- a bilayer of α-In2Se3 (fourfold side down) on α-In2Se3 (fourfold side up) sliding from AcBbA BcCaB to AcBbA CaAbC stacking, under a vertical pressure of 1 GPa, sites lettered from the bottom, anions in capitals: optB86b-vdW (remark: not checked against measurements; a layer's own planes slip at some shifts, so it may keep its form only by symmetry; sensitive to the choice of valence shells) maximum interlayer shear stress 510 MPa
- antiparallel bilayer of CdI2-type ZnCl2 on H-MoTe2 sliding from AbA BaC to AbA CbA stacking, bottom-up stacking notation, uppercase anions, strained into a commensurate 1×1 cell: LDA (remark: not checked against measurements) peak shear stress τ_peak for interlayer slip from AbA BaC stacking 332 MPa